According to SevenNet-l3i5 (machine-learned potential), FePtPd₆ (P4/mmm, no. 123) has a lowest ω_opt(Γ) (< 0 if imaginary) of -43.97 cm⁻¹.
At the DFT-PBE level, AlWN₂ (Imm2, no. 44) (on the lattice of VWN2) shows a density of states within about 0.2 eV of the Fermi energy of 0.336 states/eV per atom and a mean magnitude of the group velocity on the Fermi surface of 3.659 10⁵ m/s.
According to DFT-PBEsol, In₃P₂Sb (C222, no. 21) has a formation energy from the elements of -0.12 eV/atom.
According to DFT-PBE, SnGeSi₁₀ (Cm, no. 8) (-3% biaxial strain in the (100) plane, other dimensions held) (remark: doubtful) has an electron effective mass of 0.30 m_e.
At the r²SCAN+rVV10 level, ordered Ge₂.₅Si₀.₅N₄ (R3̄m, no. 166) (+3% biaxial strain in the (0001) plane) (remark: doubtful: it includes the strain energy of another functional's geometry) shows a strain-induced change in total energy of 30.63 meV atom⁻¹.
According to GLLB-SC, AlB₃N₄ (Imm2, no. 44) (at 4.5 GPa) (remark: doubtful) has a harmonic mean of the directional hole effective masses of 1.173 m_e.
At the DFT-PBEsol level, HfSnGe₂O₈ (Cmm2, no. 35) (+2.25% biaxial strain in the (001) plane, other dimensions held) shows a calculated energy gap of 1.42 eV.
According to DFT (LDA), hydrogen bromide (I4mm, no. 107) (remark: doubtful: it includes the strain energy of another functional's geometry) has a total energy with respect to the Cmc21 structure of 71.95 meV atom⁻¹.
At the AM05 level, MgCd₂SSe₂ (Imm2, no. 44) shows a formation energy from the elements of -0.80 eV/atom.
According to DFT-PBEsol, WSiC2 (P-4m2) has a formation energy from the elements of 0.45 eV/atom.
According to DFT-PBEsol, PtPdNi₂Ge₄ (Pm, no. 6) has a smallest first-neighbour distance of nickel of 2.369 Å and a longest Ni bond length in the first coordination shell of 2.494 Å.
According to rigid-ion Morse (force field), titanium orthosilicate (P4̄2₁m, no. 113) has a Hill shear modulus of 137.6 GPa, a Hill-averaged Young's modulus of 350.6 GPa, an elastic tensor component C11 of 397.5 GPa, an elastic tensor component C12 of 145.0 GPa, an elastic tensor component C13 of 186.2 GPa and an elastic tensor component C33 of 533.3 GPa.
According to PET-OMat-S (machine-learned potential), PtCoNiSi₆ (I4mm, no. 107) (remark: without LO-TO splitting) has an ω_max(Γ) of 391 cm⁻¹.
According to PET-OMAD-S (machine-learned potential), Sc₃Zn₂CdGa₃O₁₂ (Cm, no. 8) (-2% uniaxial strain along [010]) has an atomic volume of 11.5 Å³ per atom.
At the AM05 level, Mg₃AsBi (Cmme, no. 67) (remark: doubtful: it relaxed to a cell whose proportions differ from the given one's by over 8%) shows an atomic volume of 26.5 Å³ per atom.
According to GW (G0W0 from PBE), ordered InSe₀.₇₅S₀.₂₅ (P3m1, no. 156) has a calculated smallest direct gap of 1.008 eV.